Compound, Space group, Functional, d_min(Ge–first shell) [Å], Distance from Ge to its farthest first-shell neighbor [Å]
PtNiGe2, Pm, r2SCAN, 2.363, 2.961